First-principles data

La₄RuIrAg₂ (Pm, No. 6)
functional: PBEsol
average DOS within approximately ±0.4 eV of the Fermi level: 0.677 states/eV per atom
Voigt–Reuss–Hill shear modulus: 16.49 GPa
E_VRH: 45.12 GPa
highest phonon frequency at q = 0 for the cell used in the calculation: 147.9 cm^-1
ΔE_mix vs. P21/m La₂IrAg and P21/m La₂RuAg: -0.694 meV per atom
Poisson's ratio from the Hill-averaged bulk and shear moduli: 0.368

Mg₂OS (Pmmn, No. 59), at a pressure of 4 GPa
functional: vdW-DF2
volume: 14 Å³ per atom

Rb₃BiF₆ (R3, No. 146)
functional: vdW-DF-cx
elastic stiffness coefficient c44: 9.23 GPa
Poisson's ratio from the Hill-averaged bulk and shear moduli: 0.353
polycrystalline P-wave velocity: 3.131 km/s
shear sound speed (polycrystalline): 1.493 km/s
θD^el: 179.7 K

InAl3P3As (Pm), on the lattice of GaAl3P3As
functional: DD-RSH-CAM
theoretical direct band gap: 2.418 eV

Sc₄HfTiIn₆ (I4/mmm, No. 139)
functional: HISS
volume: 22 Å³ per atom

In4N3Sb (Pm)
functional: PET-OMat-S (machine-learned potential)
volume: 20 Å³ per atom

Ti₂Sn₃S₄Se₆ (P3m1, No. 156)
functional: r2SCAN+D3(BJ)
crystal density: 4.990 g/cm^3
mean distance to the closest neighbouring atom: 2.586 angstrom
cell parameter a: 3.665 angstrom
c-axis lattice parameter: 30.15 angstrom
⟨dNN⟩ (Ti site, 6-fold coordination): 2.528 angstrom

ZrTi₂Te₆ (P-31m, No. 162)
functional: rVV10
remark: without LO-TO splitting
highest optical phonon frequency at Γ: 234 cm^-1

Cs2Na2HgAs2 (R-3m)
functional: PET-MAD-S 1.6 (machine-learned potential)
elastic stiffness coefficient c11: 23.41 GPa
elastic stiffness coefficient c12: 8.10 GPa
elastic stiffness coefficient c13: 10.56 GPa
elastic stiffness coefficient c33: 31.22 GPa
elastic stiffness coefficient c44: -3.09 GPa

ordered Mg₀.₅Zn₀.₅Zr (P4/mmm, No. 123)
functional: WC
remark: doubtful
average vF: 3.348 10⁵ m/s

ZrVB4 (P6/mmm), on the lattice of TaVB4
functional: rVV10
average DOS within approximately ±0.2 eV of the Fermi level: 0.300 states/eV per atom

Rb₂VF₄ (I4/mmm, No. 139), biaxially strained by -1% in the (001) plane
functional: EV93
magnetic moment: 0.0 μB per atom

Pb₃SnSe₂S₂ (C2/m, No. 12)
functional: BEEF-vdW
E_f: -0.6 eV/atom

ScBiO₃ (Cc, No. 9), biaxially strained by +1.5% in the (001) plane
functional: GAM
theoretical Eg: 2.8 eV

Cd3ZnSe4 (Amm2), +3.6% shear strain between [010] and [100]
functional: r2SCANh
theoretical Eg: 1.6 eV

Cs2TeO4 (I4/mmm)
functional: r²SCAN
volume: 18 Å³ per atom